## ordered Ga0.125Al0.875N (Cm), Au_i, chemically ordered alloy
DFT-r2SCAN results
Bader charge of the Au atom (defect charge +1): -0.17 e
Bader charge of the Au atom (defect charge 0): -0.72 e
Bader charge of the Au atom (defect charge -1): -0.93 e